First-principles data

We ran SevenNet-0 (machine-learned potential) on monoclinic LiSc2OsO6 (space group P21/c, No. 14) and found that its volume is 11 Å³ per atom. We ran r2SCAN on trigonal BaTaRhO6 (space group P312, No. 149) and found that its bulk modulus is 95 GPa. We ran SevenNet-l3i5 (machine-learned potential) on orthorhombic Hf3Zn5 (space group Pmmm, No. 47) and found that its volume is 18 Å³ per atom. When orthorhombic Zr2Cu3AgGe4 (space group C222, No. 21) (on the lattice of Zr2Cu3AgSi4) is calculated with LDA, the density of states within about 0.2 eV of the Fermi level is 0.284 states/eV per atom.